With HSE06, we obtain for a zinc-vacancy complex in diamond cubic silicon (charge -1, spin 1/2, about Cs symmetry, nucleus: Si with 3 Si at 2.35 to 2.39 Å and 1 Zn at 2.73 Å, 5.51 Å from the atom with the most spin) a net unpaired spin inside the atomic Voronoi polyhedron of 0.184 electrons, a net s-electron spin within the atom's projector augmented-wave sphere of 0.027 electrons, a Np↑ − Np↓ in the atom's PAW sphere of 0.065 electrons and a d-projected spin magnetization within the atom's PAW sphere of -0.001 electrons.

With RPBE//rev-vdW-DF2, we obtain for SiH₂OH* → SiH₂* + OH* on Mo(321) an ETS − EIS, with the adsorbed reactant as initial state of 0.56 eV.